Computed values

the reaction CCCHC(O)CO* → CCCHCO* + CO* on Rh(100) was studied in rev-vdW-DF2, where its C-C distance in the transition state (breaking bond) equals 1.79 Å, its magnitude of the transition state's imaginary frequency (rigid slab) equals 393 cm-1, its net Bader charge on the adsorbate in the transition state equals -0.91 e and its zero-point correction to the forward barrier equals -0.05 eV.